DFT results

rubidium yttrium sulfide (RbYS$_2$) [P6$_3$/mmc, no. 194] (+2.25% (10-10) biaxial strain) was studied in hybrid DFT (HSE06), where its calculated minimum direct energy gap equals 4.024 eV, its E$_{strain}$ equals 7.637 meV per atom and its mean biaxial stress (tension positive) equals 1.923 GPa.
Within hybrid DFT (HSE06), Li$_3$BN$_2$ [P4$_2$/mnm, no. 136] is found to have a calculated minimum direct energy gap of 5.267 eV.